transition-state theory on RPBE//r2SCAN+rVV10 predicts that the reaction SiH4(g) → SiH3* + H* (dissociative adsorption) at the two atoms of one dimer (bare Si and bare Si) on clean strained-Si (001) surface (2×1, −1.5% in-plane strain) (surface supercell of 2.29 nm²) (remark: r2SCAN+rVV10 missed its lab check on barriers) has a log10 of the rate of crossing the barrier in s⁻¹ (from the gas at 1 Torr, per free site, 400 °C) of -0.1, a log10 of the rate of crossing the barrier in s⁻¹ (from the gas at 1 Torr, per free site, 600 °C) of 0.6, a log10 of the rate of crossing the barrier in s⁻¹ (from the gas at 1 Torr, per free site, 800 °C) of 1.1 and a log10 of the rate of crossing the barrier in s⁻¹ (from the gas at 1 Torr, per free site, 1000 °C) of 1.5. transition-state theory on r2SCAN+rVV10 predicts that the reaction O-MoCl4* + H2 → O-MoHCl3* + HCl (co-reactant's ligand exchange; following O-H* + MoCl5 → O-MoCl4* + HCl; the grafted Mo is bonded to one O of the surface) on α-cristobalite SiO₂(101) surface with a single-silanol density of 4.9 nm⁻² (surface supercell of 1.63 nm²) (remark: this method missed its lab check on barriers) has a log10 of the rate of crossing the barrier in s⁻¹ (from the gas at 1 Torr, per free site, 100 °C) of -8.5, a log10 of the rate of crossing the barrier in s⁻¹ (from the gas at 1 Torr, per free site, 200 °C) of -6.0, a log10 of the rate of crossing the barrier in s⁻¹ (from the gas at 1 Torr, per free site, 300 °C) of -4.4 and a log10 of the rate of crossing the barrier in s⁻¹ (from the gas at 1 Torr, per free site, 400 °C) of -3.2.